Formula & Space group & System & Functional & Surface energy per unit area [J/m^2] \\
\hline
KBaAg$_2$Te$_4$(105) slab & I4mm, #107 & - & r2SCAN+rVV10 & 0.45 \\
VMnGa$_5$(310) slab & Cmmm, #65 & - & DFT-r2SCAN & 1.12 \\
Ca$_3$Fe$_2$Re$_2$O$_{12}$(001) slab & P1, #1 & - & DFT-r2SCAN & 0.81 \\
A15 Nb$_3$Te(100) slab & - & - & DFT-r2SCAN & 1.90 \\
NiAl2 & I4/mmm & (114) surface, no spin & DFT-r2SCAN & 1.73 \\
CrVO4-type indium(III) phosphate(112) slab & Cmcm, #63 & - & DFT-r2SCAN & 0.69 \\
CuAlTeS(010) slab & Cc, #9 & - & DFT-r2SCAN & 0.41 \\
SbAsTeSe$_2$(0001) slab & R3m, #160 & - & r2SCAN+rVV10 & 0.19 \\
Zn$_3$Al$_2$Te$_6$(11$\bar{2}$0) slab & R3, #146 & - & r2SCAN+rVV10 & 0.48 \\
Sc$_3$Rh$_4$Hg(0001) slab & R$\bar{3}$m, #166 & - & DFT-r2SCAN & 1.64 \\
HgZn$_2$Te$_3$(010) slab & Cc, #9 & - & r2SCAN+rVV10 & 0.35 \\
Hf5N4 & R-3m & (10-17) surface & DFT-r2SCAN & 1.68 \\